DFT results

formula & theory & remark & computed forbidden gap width of the dielectric [eV] \\
\hline
a-Nb₀.₇B₀.₃O₂.₂/GaN gate stack & dielectric-dependent PBE0 & a learned potential made the glass & 5.451 \\
a-SiZnO₃/GaN gate stack & dielectric-dependent PBE0 & a learned potential made the glass & 6.406 \\
amorphous Hf0.6Zr0.4O2 on GaAs & dielectric-dependent PBE0 & a learned potential made the glass; this method failed its lab check & 5.797 \\
a-B₀.₉Al₀.₁O₁.₅/Si gate stack & dielectric-dependent PBE0 & a learned potential made the glass; this method failed its lab check & 10.032 \\
a-Lu₀.₉Ti₀.₁O₁.₅₅/GaN gate stack & dielectric-dependent PBE0 & a learned potential made the glass & 5.665 \\
a-Y₀.₉Ca₀.₁O₁.₄₅/GaN gate stack & dielectric-dependent PBE0 & a learned potential made the glass & 5.484 \\
amorphous Ti0.9Hf0.1O1.22N0.52 on GaN & dielectric-dependent PBE0 & a learned potential made the glass & 3.217 \\
a-Al₀.₆Sm₀.₄O₁.₅/GaN gate stack & dielectric-dependent PBE0 & a learned potential made the glass; 4f levels left out & 6.193 \\
a-Ti₀.₇Ta₀.₃O₁.₅₆N₀.₃₉/GaSb gate stack & dielectric-dependent PBE0 & a learned potential made the glass; this method failed its lab check & 3.764 \\
a-Hf₀.₆Ta₀.₄O₂.₂/GaN gate stack & dielectric-dependent PBE0 & a learned potential made the glass & 5.909 \\
a-Hf₀.₈Ga₀.₂O₁.₉/4H-SiC gate stack & dielectric-dependent PBE0 & a learned potential made the glass & 5.719 \\
a-Y₀.₇Ga₀.₃O₁.₅/InAs gate stack & dielectric-dependent PBE0 & a learned potential made the glass; this method failed its lab check & 5.533 \\
amorphous Nb0.7Mg0.3O2.05 on 4H-SiC & dielectric-dependent PBE0 & a learned potential made the glass & 5.545 \\
a-TiO₁.₂₂N₀.₅₂/4H-SiC gate stack & dielectric-dependent PBE0 & a learned potential made the glass & 3.085 \\
amorphous Ca0.6Si0.4O1.2N0.13 on 4H-SiC & dielectric-dependent PBE0 & a learned potential made the glass & 6.010 \\
a-TiZrO₄/InAlAs₂ gate stack & dielectric-dependent PBE0 & a learned potential made the glass; this method failed its lab check & 5.036 \\